Computed values

Within r2SCAN+rVV10 on rescaled rev-vdW-DF2 geometries, B in place of one Si atom 5.1 Å below the Si-terminated PtSi(011) surface (axes b < a < c) (remark: the same calculation in rev-vdW-DF2 missed its lab check on pure metals) is found to have a B-on-Si defect formation energy E<sub>f</sub> (chemical potentials: gas-phase BH<sub>3</sub> − 3/2 H<sub>2</sub> for B, elemental solid for Si) of 0.40 eV.

Within RPBE on rescaled rev-vdW-DF2 geometries, Mo/Si-terminated tetragonal MoSi<sub>2</sub>(110) with one Mo atom at 0.1 Å depth replaced by Al (remark: the same calculation in rev-vdW-DF2 missed its lab check on pure metals) is found to have a substitution energy of Al for Mo relative to bulk Al and bulk Mo of 0.81 eV and a segregation energy E<sub>seg</sub> with respect to the same type of site at a depth of 4.6 Å (negative if this site is favoured) of -2.37 eV.

substitutional Hf at the Ti site 1.0 Å below the Si-terminated C54-TiSi<sub>2</sub>(111) surface (lattice parameters a < b < c) was studied in RPBE on rescaled rev-vdW-DF2 geometries (remark: the same calculation in rev-vdW-DF2 missed its lab check on pure metals; the clean surface is partly reconstructed), where its substitution energy of Hf for Ti relative to bulk Hf and bulk Ti equals 0.24 eV and its segregation energy E<sub>seg</sub> with respect to the same type of site at a depth of 4.7 Å (negative if this site is favoured) equals -0.11 eV.

Within r2SCAN+rVV10 on rescaled rev-vdW-DF2 geometries, F in place of one Si atom 5.4 Å below the Sc-terminated ScSi(010) surface (axes c < a < b, F relaxes off the site) (remark: the same calculation in rev-vdW-DF2 missed its lab check on pure metals) is found to have a ΔE for host + HF(g) → host with F replacing one Si + ½ H<sub>2</sub>(g) + Si(s) of 0.17 eV.

substitutional P on the Si site 3.5 Å below the Ni-terminated δ-Ni<sub>2</sub>Si(100) surface (lattice constants ordered b < a < c) was studied in r2SCAN+rVV10 on rescaled rev-vdW-DF2 geometries (remark: the same calculation in rev-vdW-DF2 missed its lab check on pure metals; the clean slab may be magnetic), where its P-on-Si defect formation energy E<sub>f</sub> (chemical potentials: gas-phase PH<sub>3</sub> − 3/2 H<sub>2</sub> for P, elemental solid for Si) equals 0.11 eV.

Within rev-vdW-DF2, I in place of one Si atom in the top plane of the Si-terminated NiSi2(111) surface (I relaxes off the site) (remark: this method missed its lab check on pure metals) is found to have a ΔE for host + HI(g) → host with I replacing one Si + ½ H<sub>2</sub>(g) + Si(s) of -0.58 eV and a segregation energy E<sub>seg</sub> with respect to the same type of site at a depth of 4.6 Å (negative if this site is favoured) of -4.32 eV.

B in place of one Al atom 4.1 Å below the Al/Co-terminated CoAl(110) surface was studied in RPBE on rescaled rev-vdW-DF2 geometries (remark: the same calculation in rev-vdW-DF2 missed its lab check on pure metals), where its B-on-Al defect formation energy E<sub>f</sub> (chemical potentials: gas-phase BH<sub>3</sub> − 3/2 H<sub>2</sub> for B, elemental solid for Al) equals 1.09 eV.

Within RPBE on rescaled rev-vdW-DF2 geometries, O substituting for one Pt atom at a depth of 2.3 Å in Pt(111) (O moves off-site on relaxation) (remark: the same calculation in rev-vdW-DF2 missed its lab check on pure metals; metastable, as the impurity lies over 1 eV lower away from the site) is found to have an O-for-Pt substitutional energy with μ(O) = E(H<sub>2</sub>O, gas) − E(H<sub>2</sub>, gas) and μ(Pt) = E(solid Pt) per atom of 3.50 eV and a segregation energy E<sub>seg</sub> with respect to the same type of site at a depth of 4.6 Å (negative if this site is favoured) of -0.10 eV.

one Si atom filling a single Al vacancy 2.2 Å beneath the Al/Rh-terminated (110) facet of RhAl was studied in rev-vdW-DF2 (remark: this method missed its lab check on pure metals), where its substitution energy of Si for Al relative to bulk Si and bulk Al equals 0.48 eV and its segregation energy E<sub>seg</sub> with respect to the same type of site at a depth of 4.3 Å (negative if this site is favoured) equals -0.27 eV.

Within DFT-r2SCAN, amorphous W<sub>2</sub>N with one W atom replaced by Sb (site-averaged) (remark: not checked against measurements; a learned potential made the glass) is found to have a formation energy of the substitutional atom, bulk Sb and W references of 1.13 eV.

C in place of one Si atom 1.6 Å below the Ni/Si-terminated NiSi(010) surface (axes b < a < c) was studied in r2SCAN+rVV10 on rescaled rev-vdW-DF2 geometries (remark: the same calculation in rev-vdW-DF2 missed its lab check on pure metals; metastable, as a structure with a displaced host atom lies lower), where its formation energy of substitutional C at the Si site with respect to CH<sub>4</sub>(g) − 2 H<sub>2</sub>(g) and Si(s) equals 3.96 eV and its segregation energy E<sub>seg</sub> with respect to the same type of site at a depth of 5.0 Å (negative if this site is favoured) equals -0.43 eV.

Hf in place of one Si atom 2.5 Å below the Si-terminated tetragonal WSi2(112) surface was studied in rev-vdW-DF2 (remark: this method missed its lab check on pure metals), where its substitution energy of Hf for Si relative to bulk Hf and bulk Si equals 0.94 eV and its segregation energy E<sub>seg</sub> with respect to the same type of site at a depth of 4.4 Å (negative if this site is favoured) equals -0.23 eV.

Within r2SCAN+rVV10 on rescaled rev-vdW-DF2 geometries, Ga in place of one Al atom in the top plane of the Al-terminated θ-CuAl2(001) surface (remark: the same calculation in rev-vdW-DF2 missed its lab check on pure metals; run without spin, though it may be magnetic) is found to have a Ga-on-Al defect formation energy E<sub>f</sub> (chemical potentials: gas-phase GaH<sub>3</sub> − 3/2 H<sub>2</sub> for Ga, elemental solid for Al) of -1.64 eV and a segregation energy E<sub>seg</sub> with respect to the same type of site at a depth of 4.7 Å (negative if this site is favoured) of -0.33 eV.

one C atom filling a single Si vacancy 3.4 Å beneath the Si/Ti-terminated (210) facet of TiSi (axes b < c < a) was studied in BEEF-vdW on rescaled rev-vdW-DF2 geometries (remark: the same calculation in rev-vdW-DF2 missed its lab check on pure metals), where its formation energy of substitutional C at the Si site with respect to CH<sub>4</sub>(g) − 2 H<sub>2</sub>(g) and Si(s) equals 2.84 eV and its segregation energy E<sub>seg</sub> with respect to the same type of site at a depth of 5.0 Å (negative if this site is favoured) equals -0.20 eV.

one Cl dopant at a first-layer Ru lattice site of the Ru(0001) slab (Cl moves off-site on relaxation) was studied in r2SCAN+rVV10 on rescaled rev-vdW-DF2 geometries (remark: the same calculation in rev-vdW-DF2 missed its lab check on pure metals), where its ΔE for host + HCl(g) → host with Cl replacing one Ru + ½ H<sub>2</sub>(g) + Ru(s) equals -0.31 eV and its segregation energy E<sub>seg</sub> with respect to the same type of site at a depth of 4.2 Å (negative if this site is favoured) equals -4.84 eV.

Si substituting for one Mo atom 0.7 Å beneath the stepped Mo(321) surface was studied in r2SCAN+rVV10 on rescaled rev-vdW-DF2 geometries (remark: the same calculation in rev-vdW-DF2 missed its lab check on pure metals), where its substitution energy of Si for Mo relative to bulk Si and bulk Mo equals -1.61 eV and its segregation energy E<sub>seg</sub> with respect to the same type of site at a depth of 4.0 Å (negative if this site is favoured) equals -1.20 eV.

Within rev-vdW-DF2, one S dopant at a first-layer Rh lattice site of the Rh(111) slab (S moves off-site on relaxation) (remark: this method missed its lab check on pure metals) is found to have a S-for-Rh substitutional energy with μ(S) = E(H<sub>2</sub>S, gas) − E(H<sub>2</sub>, gas) and μ(Rh) = E(solid Rh) per atom of -0.75 eV and a segregation energy E<sub>seg</sub> with respect to the same type of site at a depth of 4.3 Å (negative if this site is favoured) of -1.77 eV.

Within rev-vdW-DF2, Ru in place of one Mo atom 0.6 Å below the Si-terminated Mo3Si(110) surface (remark: this method missed its lab check on pure metals) is found to have a substitution energy of Ru for Mo relative to bulk Ru and bulk Mo of 0.13 eV and a segregation energy E<sub>seg</sub> with respect to the same type of site at a depth of 4.1 Å (negative if this site is favoured) of -0.34 eV.

Within RPBE on rescaled rev-vdW-DF2 geometries, one Ga atom filling a single Al vacancy 2.1 Å beneath the Al/Ru-terminated (110) facet of RuAl (remark: the same calculation in rev-vdW-DF2 missed its lab check on pure metals) is found to have a Ga-on-Al defect formation energy E<sub>f</sub> (chemical potentials: gas-phase GaH<sub>3</sub> − 3/2 H<sub>2</sub> for Ga, elemental solid for Al) of -0.40 eV and a segregation energy E<sub>seg</sub> with respect to the same type of site at a depth of 4.2 Å (negative if this site is favoured) of 0.02 eV.

one Zn atom filling a single Al vacancy 2.2 Å beneath the Al/Ir-terminated (110) facet of IrAl was studied in rev-vdW-DF2 (remark: this method missed its lab check on pure metals), where its substitution energy of Zn for Al relative to bulk Zn and bulk Al equals 1.55 eV and its segregation energy E<sub>seg</sub> with respect to the same type of site at a depth of 4.4 Å (negative if this site is favoured) equals 0.20 eV.

Within r2SCAN+rVV10 on rescaled rev-vdW-DF2 geometries, Sn in place of one Ir atom in the top plane of the Ir(111) surface (remark: the same calculation in rev-vdW-DF2 missed its lab check on pure metals) is found to have a substitution energy E<sub>sub</sub> (Sn from solid α-Sn, Ir to solid Ir) of -1.52 eV and a segregation energy E<sub>seg</sub> with respect to the same type of site at a depth of 4.4 Å (negative if this site is favoured) of -2.15 eV.

one W-for-Si substitution 5.3 Å deep in ZrSi<sub>2</sub>(021) with Si termination (axes c < a < b, W relaxes off the site) was studied in rev-vdW-DF2 (remark: this method missed its lab check on pure metals), where its substitution energy of W for Si relative to bulk W and bulk Si equals 3.25 eV.

Si substituting for one Cu atom at a depth of 1.2 Å in Cu(110) was studied in r2SCAN+rVV10 on rescaled rev-vdW-DF2 geometries (remark: the same calculation in rev-vdW-DF2 missed its lab check on pure metals), where its substitution energy of Si for Cu relative to bulk Si and bulk Cu equals -0.47 eV and its segregation energy E<sub>seg</sub> with respect to the same type of site at a depth of 3.7 Å (negative if this site is favoured) equals -0.18 eV.

Within rev-vdW-DF2, Pt substituting for one W atom at a depth of 4.6 Å in W(100) (remark: this method missed its lab check on pure metals) is found to have a substitution energy of Pt for W relative to bulk Pt and bulk W of 0.74 eV.